Computed values

| compound | space group | system | method | volume per atom (PBE) [A^3/atom] | formation energy (DFT-PBE) [eV atom⁻¹] |
|---|---|---|---|---|---|
| LiBaHTe | #156 | compare: mixture | PBE | 23.90 | -1.103 |